{"formula": "ordered Mg0.25Cd0.75S0.5Se0.5(11-20)", "sg": "R3m", "case": "4.2 Å thick layer", "xc": "r2SCAN+D3(BJ)-ATM", "E_vac − E_CBM [eV]": 3.54}
{"formula": "SnO", "sg": "P212121", "case": "(010) surface, 10.9 Å film", "xc": "EV93", "E_vac − E_CBM [eV]": 3.09, "experiment": "SnO (P4/nmm): electron affinity = 3.8 eV (printed film about 4 nm thick, UPS)"}
{"formula": "ilmenite-type zinc metasilicate(11-20)", "case": "9.5 Å thick layer", "xc": "HSE", "E_vac − E_CBM [eV]": 3.47}
{"formula": "Rb2NaIrBr6", "sg": "P-3m1", "case": "(10-10) surface, 12.7 Å film", "xc": "HSE", "E_vac − E_CBM [eV]": 2.52}